[LDA] GaAlSb2 (P-4m2): electron effective mass = 0.11 m_0
[PBEsol] rhodium diselenide (RhSe2) (Pa-3, No. 205), same cell size and shape as CoSe2: mean nearest-neighbour (NN) spacing = 2.374 angstrom, ⟨d_NN⟩ (Rh site, 6-fold coordination) = 2.374 angstrom